Computed values

PET-OMat-S (machine-learned potential) run on ordered Sn0.25Si0.75O2 (C2/m, no. 12), under uniaxial strain of -2% in the [010] direction finished: volume = 9 Å³ per atom
PBE0@PBE run on MgO (Fm-3m) finished: theoretical band gap = 7.6 eV [experiment: band gap = 7.8 eV (rock-salt, approximate)]